lanthanum yttrium copper oxide (LaY$_{2}$Cu$_{3}$O$_{6}$) [C2/m, no. 12] by MACE-MPA-0+D3(BJ) (machine-learned potential) -> cell volume per atom 16.4 Å3/atom
PtSeSO$_{8}$ [Cm, no. 8] by rVV10 -> wavenumber of the lowest-lying optical phonon at the Brillouin zone centre (negative if imaginary) 75.24 1/cm
copper mercury aluminum sulfide (CuHg$_{2}$AlS$_{4}$) [I$\bar{4}$2m, no. 121] by LDA (VWN) -> theoretical band gap 0.18 eV
MgSc3Co2 [P4/mmm] by PBEsol -> formation enthalpy -0.27 eV/atom